First-principles data

Formula; Symmetry; Functional; Computed least direct gap by G0W0 with spin-orbit coupling [eV]; Computed excess of the least direct gap over the band gap by G0W0 with spin-orbit coupling [eV]
F3SrTl; P4/nmm; G0W0 from r²SCAN (with r²SCAN's spin-orbit coupling added); 6.24; 0.30
BrClPb; Pnma; G0W0 from r²SCAN (with r²SCAN's spin-orbit coupling added); 4.56; 0.20